Computed values

## InGaZnO₄ quenched into the amorphous state at 270 K ps⁻¹, Ga atom (bonded to 4 O; 3.54 Å from the defect) at interstitial H (charge -1; as a hydroxyl; nearest metals Ga at 2.2 Å, Ga at 2.3 Å, Ga at 2.6 Å, Zn at 2.7 Å and Ga at 2.8 Å)
r2SCAN meta-GGA results
remark: such values missed their lab check; a learned potential made the glass; metals trap two of the electrons, and in HSE06 such forms are almost never as stable as charge +1; includes a lasting rearrangement of the glass
quadrupole interaction constant C_Q of the ⁷¹Ga nucleus: 11.5 MHz
ηQ: 0.85